Simulation summary

Within DFT-HSE06, HfNb₂Si₂C₅ (space group #8) (remark: doubtful: the average over energy may be far from the value at the Fermi level itself, and can even change the other way) is found to have a density of electronic states g(E) within roughly 0.4 eV on either side of the Fermi level of 0.244 states/eV per atom.

Within vdW-DF-cx, a substitutional cobalt impurity at the gold site in β-Ti₃Au (12.5% Co doping) is found to have a density of electronic states g(E) within roughly 0.4 eV on either side of the Fermi level of 1.186 states/eV per atom.

Within r2SCAN+SOC, a substitutional tin impurity at the indium site (next to 4 Ag and 6 Au) in Au₃Ag₂In₃ (space group #12) (1 of 9 replaced) is found to have a density of electronic states g(E) within roughly 0.4 eV on either side of the Fermi level of 0.293 states/eV per atom.

Within vdW-DF-cx, Ca₂Zn₄AlGe₃ (space group #115) is found to have a density of electronic states g(E) within roughly 0.4 eV on either side of the Fermi level of 0.194 states/eV per atom.

Within DFT-PBEsol, Ti substituting for Ir (site 1 of 2) in NbIr (space group Pmma) (1 in 12) (remark: doubtful: the average over energy may be far from the value at the Fermi level itself, and can even change the other way) is found to have a density of electronic states g(E) within roughly 0.4 eV on either side of the Fermi level of 0.859 states/eV per atom.

A substitutional arsenic impurity at the nitrogen site (site 2 of 4) in HfZr₄CN₄ (space group #107) (1 of 20 replaced) was studied in DFT-PBEsol, where its density of electronic states g(E) within roughly 0.4 eV on either side of the Fermi level equals 0.284 states/eV per atom.

Within rVV10, a substitutional lutetium impurity at the hafnium site in HfSe₃ (space group #11) (1 of 8 replaced) is found to have a density of electronic states g(E) within roughly 0.4 eV on either side of the Fermi level of 0.273 states/eV per atom.

A neutral Ti-on-Si antisite (10-fold site) in TiTaSi4 (space group F222) (36-atom cell) was studied in DFT-r2SCAN, where its density of electronic states g(E) within roughly 0.4 eV on either side of the Fermi level equals 0.302 states/eV per atom.

Within DFT-r2SCAN, a neutral titanium vacancy defect (site 1 of 3) in ZrTi₃Pt₄Si₄ (space group #6) (periodic cell with 24 atoms) is found to have a density of electronic states g(E) within roughly 0.4 eV on either side of the Fermi level of 0.489 states/eV per atom.

Within DFT-r2SCAN, Ca₄La₃YIr₄Zn₄ (space group #5) is found to have a density of electronic states g(E) within roughly 0.4 eV on either side of the Fermi level of 0.611 states/eV per atom and an enthalpy of mixing ΔH_mix from the Amm2 end members CaLaIrZn and CaYIrZn of 0.900 meV/atom.

Within DFT-HSE06, a neutral copper vacancy defect (site 1 of 2) in TiCu₆Al₆ (space group #12) (periodic cell with 26 atoms) is found to have a density of electronic states g(E) within roughly 0.4 eV on either side of the Fermi level of 0.275 states/eV per atom.

Within SCAN+rVV10, L12 TaCo₃ (space group #221) is found to have a density of electronic states g(E) within roughly 0.4 eV on either side of the Fermi level of 0.763 states/eV per atom.

A substitutional silicon impurity at the phosphorus site in B8 AlP (4.17% Si doping) was studied in MGGAC, where its density of electronic states g(E) within roughly 0.4 eV on either side of the Fermi level equals 0.126 states/eV per atom.

Mo₂CSi (space group #187) was studied in r2SCAN+SOC, where its density of electronic states g(E) within roughly 0.4 eV on either side of the Fermi level equals 0.462 states/eV per atom.

Within DFT-HSE06, a neutral C interstitial in Ca2Zn3GaGe4 (space group P-4m2) (30-atom cell) is found to have a density of electronic states g(E) within roughly 0.4 eV on either side of the Fermi level of 0.179 states/eV per atom.

Within DFT-PBEsol, a substitutional copper impurity at the gallium site in CoGaSn (space group #216) (1 of 8 replaced) is found to have a density of electronic states g(E) within roughly 0.4 eV on either side of the Fermi level of 0.696 states/eV per atom.

Ga₇Al₃ (space group #2) was studied in HISS, where its density of electronic states g(E) within roughly 0.4 eV on either side of the Fermi level equals 0.328 states/eV per atom.

Within SCAN+rVV10, a substitutional selenium impurity at the tellurium site (site 2 of 5) in Pt₄S₃Te₅ (space group #156) (1 of 20 replaced) is found to have a density of electronic states g(E) within roughly 0.4 eV on either side of the Fermi level of 0.321 states/eV per atom.

Within TM, a substitutional bromine impurity at the oxygen site in karelianite (V₂O₃) (1 of 24 replaced) is found to have a density of electronic states g(E) within roughly 0.4 eV on either side of the Fermi level of 0.558 states/eV per atom, a spin polarization near E_F of 74.16 %, a total spin moment per cell of 32.97 Bohr magnetons and a maximum atom-resolved spin moment of 1.971 Bohr magnetons.

Within HSE12s, a neutral hydrogen interstitial defect in Ti₆TaAlC₄ (space group #187) (periodic cell with 48 atoms) is found to have a density of electronic states g(E) within roughly 0.4 eV on either side of the Fermi level of 0.362 states/eV per atom.

Within HSEsol, AuCu₅Ga₂ (space group #139) is found to have a density of electronic states g(E) within roughly 0.4 eV on either side of the Fermi level of 0.240 states/eV per atom.

MgY₃Ag₄ (space group #123) was studied in DFT-r2SCAN, where its density of electronic states g(E) within roughly 0.4 eV on either side of the Fermi level equals 0.678 states/eV per atom.

A substitutional germanium impurity at the bismuth site (12-fold site) in In₅Sn₂Bi₅ (space group #12) (1 of 15 replaced) was studied in BEEF-vdW, where its density of electronic states g(E) within roughly 0.4 eV on either side of the Fermi level equals 0.524 states/eV per atom.

A neutral gallium vacancy defect (next to 3 Ag and 9 Ga) in AgGa₃Al (space group #186) (periodic cell with 40 atoms) was studied in DFT-HSE06, where its density of electronic states g(E) within roughly 0.4 eV on either side of the Fermi level equals 0.303 states/eV per atom.

Within DFT-r2SCAN, a substitutional rhenium impurity at the molybdenum site in TiMoSi (space group #62) (1 of 8 replaced) is found to have a density of electronic states g(E) within roughly 0.4 eV on either side of the Fermi level of 0.518 states/eV per atom.

A neutral silicon antisite on the cobalt site in FeCoHfSi₂ (space group #119) (periodic cell with 25 atoms) was studied in DFT-HSE06, where its density of electronic states g(E) within roughly 0.4 eV on either side of the Fermi level equals 0.299 states/eV per atom.

A neutral Ag vacancy in a sheet of AgBrCl (36-atom cell) was studied in DFT-HSE06 (remark: doubtful: the run may have ended in a false, metastable or unconverged electronic or spin state), where its density of electronic states g(E) within roughly 0.4 eV on either side of the Fermi level equals 0.569 states/eV per atom.

A neutral tantalum antisite on the hafnium site in Hf₂Ta₂C₃ (space group #2) (periodic cell with 35 atoms) was studied in DFT-PBEsol (remark: doubtful: it relaxed to a cell whose proportions differ from the given one's by over 8%), where its density of electronic states g(E) within roughly 0.4 eV on either side of the Fermi level equals 0.295 states/eV per atom.

Within DFT-r2SCAN, La₂RuN₃ (space group #71) is found to have a density of electronic states g(E) within roughly 0.4 eV on either side of the Fermi level of 0.651 states/eV per atom.

P substituting for As in CaMn2As2 (space group P-3m1) (1 in 12) was studied in DFT-PBEsol, where its density of electronic states g(E) within roughly 0.4 eV on either side of the Fermi level equals 0.507 states/eV per atom, its total spin moment per cell equals 0.007 Bohr magnetons and its maximum atom-resolved spin moment equals 3.284 Bohr magnetons.

Within DFT-HSE06, a substitutional zinc impurity at the aluminum site in Zr₂AlSi₂ (space group #2) (1 of 6 replaced) is found to have a density of electronic states g(E) within roughly 0.4 eV on either side of the Fermi level of 0.348 states/eV per atom.

TaCo₂Al₅ (space group #10) was studied in DFT-r2SCAN, where its density of electronic states g(E) within roughly 0.4 eV on either side of the Fermi level equals 0.534 states/eV per atom.